- Bi1 Sc1 (Fm-3m), same cell size and shape as ScSb: DFT (PBE) incompressibility 79 GPa